Computed values

formula  space group  theory  remark  result
Ag1 Co1 Hf4  P4/mmm  r2SCAN  metallic, and in good metals electrons carry most of the heat  Pugh's ductility index (B/G) 1.97; longitudinal speed of sound 4.05 km/s; transverse sound velocity 2.23 km/s; average sound velocity 2.49 km/s; ΘD 277 K; minimum lattice thermal conductivity κ_min 0.66 W/(m·K)
Al6 Ge2 Pd1  P-62m  r2SCAN  metallic, and in good metals electrons carry most of the heat  Pugh's ductility index (B/G) 4.97; longitudinal speed of sound 4.97 km/s; transverse sound velocity 1.98 km/s; average sound velocity 2.24 km/s; ΘD 261 K; minimum lattice thermal conductivity κ_min 0.76 W/(m·K)
Mg2HfVO6  P1  r²SCAN+U  -  opposite-spin valence band edge below the VBM 1.67 eV; spin splitting between the conduction band edges 0.75 eV
Ca1 Ir2 V2  I4/mmm  r2SCAN  -  elastic tensor component C11 221 GPa; elastic tensor component C12 100 GPa; elastic tensor component C13 112 GPa; elastic tensor component C33 230 GPa; elastic tensor component C44 53.4 GPa; elastic tensor component C66 56.5 GPa